DFT results

1. amorphous Si3N4 surface with 4.3 F atoms and 4.3 NH groups per nm², reaction N-H* + HfCp(NMe2)3 → N-Hf(C5H5)(NMe2)2* + HNMe2 (HfCp(NMe2)3 = (cyclopentadienyl)tris(dimethylamido)hafnium), 1.16 nm² of surface per supercell: HSE06-D3(BJ)//r²SCAN+rVV10 (remark: not checked against measurements; its edge-sharing tetrahedra may be unusually reactive; one patch of a glass that a learned potential made; other bonds change too; the slab has a lower form) adsorbed-product state energy with respect to the isolated reactants -1.69 eV, net reaction energy with reactants and products at infinite separation -0.87 eV, E_des of the gaseous product 0.82 eV
2. a-SiO2 (4.1 OH/nm²), reaction [CHO2]* + Hf(NMe2)4 → NMe2* + [CHO2]Hf(NMe2)3 (Hf(NMe2)4 = tetrakis(dimethylamido)hafnium) at a full inhibitor layer of HCOOH (bound by HCOOH + OH* → CHO2* + H2O; 4.1 per nm²), less one molecule per cell,, 1.45 nm² of surface per supercell: r²SCAN+rVV10 (remark: not checked against measurements; one patch of a glass that a learned potential made; the slab has a lower form) adsorbed-product state energy with respect to the isolated reactants -1.63 eV, net reaction energy with reactants and products at infinite separation -0.98 eV
3. bare TiN(100), reaction RuO4 → RuO3* + O* at a full inhibitor layer of bis(dimethylamino)dimethylsilane (bound by SiMe2(NMe2)2 → SiC4H12N* + C2H6N*; 1.1 per nm²), less one molecule per cell,, 1.78 nm² cell: rev-vdW-DF2//r²SCAN+rVV10 (remark: not checked against measurements; its electronic state is in doubt; other bonds change too) adsorbed-product state energy with respect to the isolated reactants -7.62 eV
4. formation of cyclo[CH2CH2CH2CHCHCH]* and H* from cyclo[CH2CH2CH2CH2CHCH]* on the Mo(110) facet: rev-vdW-DF2 (remark: not checked against measurements) reaction energy with each species adsorbed separately -0.54 eV
5. bare W(110), reaction HfCl4 → HfCl3* + Cl* at a full inhibitor layer of methanesulfonic acid (bound by MeSO3H → CH3SO3* + ½ H2; 6.1 per nm²), less one molecule per cell,, 1.48 nm² cell: rev-vdW-DF2//r²SCAN+rVV10 (remark: not checked against measurements; the inhibitors move aside, over an unknown barrier) adsorbed-product state energy with respect to the isolated reactants -1.06 eV
6. loss of one F atom from adsorbed SiF2 to the surface, forming SiF* and F*, on Si-terminated Mo5Si3(110): optB88-vdW//rev-vdW-DF2 (remark: not checked against measurements) reaction energy with each species adsorbed separately 0.54 eV
7. dissociation step *Co(CO)(NO) → *Co(CO) + *NO on the (110) facet of CoAl terminated by both Al and Co: rev-vdW-DF2 (remark: this method puts whole depositions too far uphill) reaction energy with each species adsorbed separately 0.44 eV
8. AlN(0001) slab in which three of every four top aluminum atoms carry NH2 and the fourth carries NH3, reaction N-H* + MoOF4 → N-MoOF3* + HF, 1.00 nm² of surface per supercell: ωB97M-V//r²SCAN+rVV10 (remark: not checked against measurements; other bonds change too; the polar slab has an unscreened field) adsorbed-product state energy with respect to the isolated reactants -1.45 eV, net reaction energy with reactants and products at infinite separation -0.78 eV, E_des of the gaseous product 0.67 eV
9. decomposition of chemisorbed or physisorbed AlCl2I to surface-bound AlCl2 and I on Al/Sc-terminated Al3Sc(111): r²SCAN+rVV10//rev-vdW-DF2 (remark: this method puts whole depositions too far uphill) reaction energy with each species adsorbed separately -0.17 eV
10. AlH(CH3)* → AlH* + CH3* on Al-terminated θ-CuAl2(001): rev-vdW-DF2 (remark: this method puts whole depositions too far uphill) reaction energy with each species adsorbed separately 0.14 eV
11. a-SiCN:H with 39 at.% H (modeled as Si36N22C28H54), reaction Si-N + HBr → Si-Br + H-N of one molecule with one Si-N bond, at an individual 1.76 Å Si–N linkage chosen for a low-lying transition state, target Si bearing 1 H, 1 N and 2 C, departing N shared by 3 Si at 112° and 128° to that linkage: rev-vdW-DF2 on r²SCAN+rVV10 geometries (remark: the same calculation in r2SCAN+rVV10 missed its lab check on reaction energies; the glass is a bond-switching model) reaction energy relative to the gas-phase molecule and the pristine glass (negative = exothermic) -0.02 eV
12. SiClCH3(a) → CH3(a) + SiCl(a) at the Si-terminated CoSi2(111) surface: optB88-vdW//rev-vdW-DF2 (remark: not checked against measurements) reaction energy with each species adsorbed separately 0.28 eV
13. surface step CH2C(O)CHC(C)O* + O* → CHC(O)CHC(C)O* + OH* on the (211) face of rhodium: r²SCAN+rVV10//rev-vdW-DF2 (remark: not checked against measurements; the slab's lower magnetic state isn't used) reaction energy with each species adsorbed separately -0.04 eV
14. decomposition of chemisorbed or physisorbed CH3NH2 to surface-bound CH2NH2 and H on Ni/Si-terminated NiSi(111): optB88-vdW//rev-vdW-DF2 (remark: not checked against measurements) reaction energy with each species adsorbed separately -0.25 eV
15. OH/4H-SiC(0001) (one OH on every first-layer Si), reaction OH* + BuSH → SBu* + H2O (BuSH = butanethiol), 0.98 nm² of surface per supercell: optB88-vdW//r²SCAN+rVV10 (remark: not checked against measurements; on the hexagonally stacked one of this polytype's two terraces) adsorbed-product state energy with respect to the isolated reactants 0.43 eV, net reaction energy with reactants and products at infinite separation 0.78 eV, E_des of the gaseous product 0.34 eV
16. the reaction RuF5* + AlH3* → AlH3F* + RuF4* on Al-terminated RuAl(100): rev-vdW-DF2 (remark: this method puts whole depositions too far uphill) reaction energy with each species adsorbed separately -2.38 eV
17. reaction W(CH3C(CH2)(CH3)N)((CH3)3CN)(N(CH3)2)2* → W((CH3)3CN)(N(CH3)2)2* + CH3C(CH2)(CH3)N* on Si-terminated tetragonal WSi2(112): RPBE//rev-vdW-DF2 (remark: this method puts whole depositions too far uphill) reaction energy with each species adsorbed separately -1.45 eV
18. H-free a-SiO_xC_y with 9 at.% C (cell composition Si42C10O64), reaction Si-O + HF → Si-F + H-O of one molecule with one Si-O bond, averaged over 3 representative bonds: PBE0-D3(BJ) on r²SCAN+rVV10 geometries (remark: the same calculation in r2SCAN+rVV10 missed its lab check on reaction energies; the glass is a bond-switching model; at some sites the attacked bond doesn't fully break) reaction energy relative to the gas-phase molecule and the pristine glass (negative = exothermic) 0.42 eV
19. a-Si2N2O, reaction Si-O + HF → Si-F + H-O of one molecule with one Si-O bond, one representative site, d(Si–O) = 1.64 Å, ∠Si–O–Si = 114°, attacked Si bound to 1 O + 3 N, leaving O to 2 Si: r²SCAN on r²SCAN+rVV10 geometries (remark: the same calculation in r2SCAN+rVV10 missed its lab check on reaction energies; a learned potential made the glass; the attacked bond doesn't fully break) reaction energy relative to the gas-phase molecule and the pristine glass (negative = exothermic) 1.42 eV
20. bare Ru(0001), reaction [C6H17N2Si]* + RuCp2 → C5H5* + [C6H17N2Si]Ru(C5H5)* (RuCp2 = bis(cyclopentadienyl)ruthenium) at a full inhibitor layer of bis(dimethylamino)dimethylsilane (bound by SiMe2(NMe2)2 → SiC6H17N2* + ½ H2; 1.9 per nm²), less one molecule per cell,, 1.57 nm² cell: optB88-vdW//r²SCAN+rVV10 (remark: not checked against measurements) adsorbed-product state energy with respect to the isolated reactants 0.30 eV
21. the reaction SiF3I* → SiF3* + I* on Si-terminated C49-TiSi2(021) (axes a < c < b): RPBE//rev-vdW-DF2 (remark: not checked against measurements) reaction energy with each species adsorbed separately -0.94 eV
22. the reaction CH2CHCH2O* → CHCHCH2O* + H* on Co(0001): RPBE//rev-vdW-DF2 (remark: not checked against measurements) reaction energy with each species adsorbed separately 0.14 eV
23. transfer of one iodine atom from adsorbed Mo(NH2)I3 to the Mo/N-terminated β-Mo2N(001) surface to leave adsorbed Mo(NH2)I2: r²SCAN+rVV10//rev-vdW-DF2 (remark: this method puts whole depositions too far uphill; the program warned about an electronic state; close to its periodic image, so may depend on the cell's size) reaction energy with each species adsorbed separately -0.48 eV
24. the reaction TiCpCl3* → Ti(cyclo[CCHCHCHCH])Cl3* + H* on Al-terminated γ-TiAl(110): rev-vdW-DF2 (remark: this method puts whole depositions too far uphill) reaction energy with each species adsorbed separately -0.82 eV
25. clean Si(001)-2×1, with its top layer of As, reaction Bi (adatom) + As (top layer) → Bi (top layer) + As (adatom) (an adatom's exchange into the top layer), 2.36 nm² cell: RPBE//r²SCAN+rVV10 (remark: not checked against measurements) reaction energy 0.83 eV, ΔE to the best-site product found 0.56 eV
26. θ-TaN(0001), with a full layer of NH in the places of the next N, reaction N-H* + HfCl4 → N-HfCl3* + HCl (first ligand exchange), slab model with a 0.89 nm² lateral cell: r²SCAN+rVV10 (remark: not checked against measurements) net reaction energy including product desorption, from separated reactants to separated products -1.19 eV
27. elementary step SiH* → H* + Si* on the Ni-terminated (100) surface of δ-phase Ni2Si in the b < a < c axis setting: r²SCAN+rVV10//rev-vdW-DF2 (remark: not checked against measurements; the surface itself rearranges) reaction energy with each species adsorbed separately 0.17 eV
28. loss of one H atom from adsorbed CH3CH to the surface, forming CH3C* and H*, on Al-terminated Al3Ta(110): optB88-vdW//rev-vdW-DF2 (remark: not checked against measurements) reaction energy with each species adsorbed separately 0.57 eV
29. surface step CHCHCHCHCHO* + O* → CHCHCHCCHO* + OH* on the (111) face of iridium: RPBE//rev-vdW-DF2 (remark: not checked against measurements) reaction energy with each species adsorbed separately -0.07 eV
30. the reaction Si3H8* + F* → SiH3SiH2SiH2* + HF* on Ru/Si-terminated CsCl-type RuSi(110): rev-vdW-DF2 (remark: not checked against measurements; an adsorbate has partly split) reaction energy with each species adsorbed separately 1.01 eV
31. reaction C2H4* → 2 CH2* on Mo/Si-terminated tetragonal MoSi2(110): RPBE//rev-vdW-DF2 (remark: not checked against measurements) reaction energy with each species adsorbed separately 0.04 eV
32. Ge(111) surface with H termination, reaction BH3(g) + H* → BH2* + H2(g) (exchange with a surface group; the two bonds swap partners) at a surface Ge atom, slab model with a 1.25 nm² lateral cell: RPBE//r²SCAN+rVV10 (remark: not checked against measurements) net reaction energy including product desorption, from separated reactants to separated products 0.07 eV